Computed values

Calculations on an In atom (bonded to 6 O; 3.14 Å from the defect) at interstitial H (charge -1; as a hydroxyl; nearest metals Ga at 2.4 Å, Ga at 2.4 Å, In at 2.6 Å, In at 2.7 Å and In at 2.9 Å) in a-InGaZnO4 (cooling rate 3 K/ps) with HSE06 on r2SCAN geometries (remark: such values missed their lab check, which had only other elements; a learned potential made the glass; metals trap two of the electrons, and in HSE06 such forms are almost never as stable as charge +1) yield a nuclear quadrupole interaction constant C_Q(¹¹⁵In) of 192 MHz.